DFT results

* BiSb3Se4Te2 in Cm, No. 8: rVV10 highest zone-centre vibration of the computed cell 171.3 cm⁻¹, energy of mixing from Sb2Se2Te and Bi2Se2Te in the R3m structure 6.079 meV/atom